Crystal  Symmetry  Functional  Doping-limit window width [eV]
chalcopyrite MgSiAs2  I-42d  derived from HSE06, and from the study of doping limits (r²SCAN+rVV10, against HSE06's band edges)  1.70
orthorhombic TiSnO4  Pmn2_1, orthorhombic  derived from HSE06, and from the study of doping limits (r²SCAN, against HSE06's band edges)  2.42
tetragonal Cd3BeS4  I-42m, tetragonal  derived from HSE06, and from the study of doping limits (r²SCAN+rVV10, against HSE06's band edges)  3.04
chalcopyrite MgGeP2  -  derived from HSE06+D3, and from the study of doping limits (r²SCAN, against HSE06's band edges)  1.42
monoclinic Na2TiOS2  P2_1/c, monoclinic  derived from HSE06, and from the study of doping limits (r²SCAN, against HSE06's band edges)  2.77
tetragonal Sr5O4  I4/m, tetragonal  derived from HSE06, and from the study of doping limits (r²SCAN, against HSE06's band edges)  0.61
orthorhombic Sb2Se2S  Pnma, orthorhombic  derived from HSE06, and from the study of doping limits (r²SCAN+rVV10, against HSE06's band edges)  1.04
rhombohedral Li4Sn3S8  R-3m, rhombohedral  derived from HSE06, and from the study of doping limits (r²SCAN, against HSE06's band edges)  0.75